Simulation summary

a-SiO2 slab with 4.1 surface OH per nm², reaction O-H* + MoCl5 → O-MoCl4* + HCl, in-plane cell area 1.45 nm², pressure of the gas 10 Pa by transition-state theory on optB88-vdW//r2SCAN+rVV10 (remark: r2SCAN+rVV10 missed its lab check on sticking probabilities; a lower path may exist; one patch of a glass that a learned potential made; the slab has a lower form) -> Arrhenius activation energy of the reaction from the adsorbed state (250 °C) 0.50 eV, log10 of the rate constant of the reaction from the adsorbed state in s⁻¹ (250 °C) 8.4, log10 of the reverse rate constant in s⁻¹ (250 °C) 9.5, log10 of the reaction probability per collision (250 °C) 0.0